Computed values

Q: What does HSE06 give for CsRb₂As₂ (C2/m)?
A: The maximum absolute site-projected moment within As spheres is 0.15 Bohr magnetons.

Task: estimate the r²SCAN result for SrPd2Sb (R-3m).
Answer: Fermi-level density of states g(E_F) in the presence of SOC 0.45 per eV per atom

Q: What does r²SCAN give for Y₃AsS₂ (Immm)?
A: The per-atom electron population of the occupied Y(4d) states is 2.1, the per-atom electron population of the occupied As(4s) states is 1.5, the occupied As 4s band center relative to the Fermi level is -11.67 eV, the per-atom electron population of the occupied As(4p) states is 3.9, the occupied As 4p band center relative to the Fermi level is -3.49 eV and the per-atom electron population of the occupied S(3p) states is 4.7.

Q: What does r²SCAN give for ordered Ba₀.₅Sr₀.₅PdIn₂ (Amm2)?
A: The ε_2 at 3 eV excluding the intraband (Drude) term is 11 and the ε_2 at 5 eV excluding the intraband (Drude) term is 4.2.

Task: estimate the r2SCAN+U result for CaTiF₅ (P2₁/c).
Answer: hole effective density of states (Nv) at 300 K 1.4e+21 per cm³ and VB1–VB2 splitting in the spin channel of the VBM 0.00 eV

Task: estimate the r²SCAN result for LaYAgAu (F-43m).
Answer: ε_2 at 0.5 eV excluding the intraband (Drude) term 51, ε_2 at 0.75 eV excluding the intraband (Drude) term 43, ε_2 at 1 eV excluding the intraband (Drude) term 31, ε_2 at 1.25 eV excluding the intraband (Drude) term 16, ε_2 at 1.5 eV excluding the intraband (Drude) term 11 and ε_2 at 2 eV excluding the intraband (Drude) term 7.8

Q: What does r2SCAN+rVV10 give for BaZn2SnBi (P4/nmm)?
A: The plasma frequency ω_p is 4.54 eV, the √⟨v_F²⟩ is 9.57 ×10⁵ m/s, the product of resistivity and mean free path is 25.9 ×10⁻¹⁶ Ω m², the smallest principal plasma frequency is 1.36 eV, the highest plasma frequency ω_p in any direction is 5.48 eV and the ρ_0λ along the best axis is 18.2 ×10⁻¹⁶ Ω m².

Task: estimate the r²SCAN result for beta-CeZnPO.
Answer: avg. Bader vol. (Ce) 19.0 Å3, avg. Bader vol. (Zn) 13.6 Å3, avg. Bader vol. (P) 24.8 Å3 and avg. Bader vol. (O) 14.4 Å3

Task: estimate the r2SCAN+rVV10 shifted to the HSE06 gap result for Rb₂LaNdS₄ (P2/m) (remark: 4f levels left out).
Answer: optical absorption edge at 1 μm⁻¹ (direct transitions only) 3.56 eV, calculated absorption onset energy minus bandgap 0.28 eV, optical absorption edge at 10 μm⁻¹ (direct transitions only) 3.73 eV, direct contribution to the absorption coefficient at 589 nm 0.00 per μm and photovoltaic efficiency limit of a 0.5 μm film from direct optical transitions 1.1 %

Task: estimate the r2SCAN+U result for K₂CrH₂F₈ (P2₁/c).
Answer: VB1–VB2 splitting in the spin channel of the VBM 0.00 eV and magnitude of the VBM offset between spin channels 1.53 eV

Task: estimate the r2SCAN+rVV10 result for SrP₂S₆ (C2/c).
Answer: E_above_hull 95 meV/atom, cohesive energy 3.79 eV/atom and calculated density 2.58 g/cm³

Task: estimate the r²SCAN result for half-Heusler TiRhSb.
Answer: valence-band separation E_v1 − E_v2 0.00 eV

Task: estimate the r2SCAN shifted to the HSE06 gap result for CaBiO₃ (C2/m).
Answer: refractive index at 589 nm for light polarized at 18° to a 3.04, RI at 589 nm (along b) 3.11 and refractive index at 52° from [001] at a wavelength of 589 nm 3.87

Task: estimate the r2SCAN+U result for Co2FeV3(PO4)6 (P1).
Answer: magnetic moment per atom 0.1 Bohr magnetons per atom

Task: estimate the r²SCAN result for ZrNi2B2 (I4/mmm).
Answer: Fermi-level DOS projected onto Zr 4d orbitals (per eV per Zr atom) 0.60, Fermi-level DOS projected onto Ni 3d orbitals (per eV per Ni atom) 0.72 and Fermi-level DOS projected onto B 2p orbitals (per eV per B atom) 0.28

Q: What does r²SCAN give for WCrRh₆ (P4/mmm)?
A: The spectral width of the indefinite-permittivity range is 0.00 eV and the ⟨ε_2^inter⟩ (800–2500 nm) is 58.

Task: estimate the r²SCAN result for MoIrPt₂ (Pmm2).
Answer: CIELAB lightness L* 86, color coordinate a* 0.00, CIELAB b* -1 and CIELAB chroma C* 2

Q: What does r²SCAN give for Li₄CaYb₂As₂P₂ (Immm)?
A: The g(E_F) is 0.54 per eV per atom.

Task: estimate the HSE06 result for CoBr₂·6H₂O (C2/m).
Answer: calculated E_gap 4.7 eV

Q: What does r²SCAN give for Nd₅As₂O₁₀Cl (C2/m)?
A: The average partial charge on neodymium by Bader partitioning is 2.22 e, the average partial charge on arsenic by Bader partitioning is 1.72 e, the average partial charge on oxygen by Bader partitioning is -1.37 e and the average partial charge on chlorine by Bader partitioning is -0.82 e.

Task: estimate the r²SCAN result for PdCu₅ (C2/m).
Answer: ε_2 at 3 eV excluding the intraband (Drude) term 8.8 and ε_2 at 5 eV excluding the intraband (Drude) term 5.4

Task: estimate the r²SCAN result for HfTe (I4₁md).
Answer: calculated E_gap 0.0 eV

Q: What does r²SCAN give for TaFeNiIr (Pmmm) (remark: metallic, and in good metals electrons carry most of the heat)?
A: The ratio of bulk modulus to shear modulus is 1.97, the longitudinal acoustic velocity is 5.23 km s⁻¹, the transverse elastic wave velocity v_t is 2.88 km s⁻¹, the average acoustic velocity is 3.21 km s⁻¹, the Θ_D is 403 K and the κ_ph,min is 1.1 W/(m K).

Q: What does r²SCAN give for TaVP₄ (Cm)?
A: The per-atom electron population of the occupied Ta(5d) states is 4.1, the occupied Ta 5d band center relative to the Fermi level is -3.34 eV, the per-atom electron population of the occupied V(3d) states is 4.0, the occupied V 3d band center relative to the Fermi level is -2.24 eV, the per-atom electron population of the occupied P(3p) states is 3.5 and the occupied P 3p band center relative to the Fermi level is -3.83 eV.